{"formula": "amorphous InGaZnO4 generated with a cooling rate of 3 K/ps", "case": "O atom (bonded to 1 In, 1 Ga and 2 Zn; 3.84 Å from the defect) at an O vacancy holding two H (charge 0; as two H on metals; the missing O was bonded to 3 Ga; nearest metals Ga at 1.6 Å, Ga at 2.1 Å, Ga at 2.8 Å, Ga at 2.9 Å and Zn at 3.3 Å)", "xc": "r²SCAN", "remark": "not checked against measurements; a learned potential made the glass; includes a lasting rearrangement of the glass; with the core hole its sign may differ", "initial-state O 1s binding-energy shift (relative to its element's mean in the defect-free film) [eV]": 0.36, "initial-state O 1s binding-energy shift (relative to the same atom without the defect) [eV]": 0.10}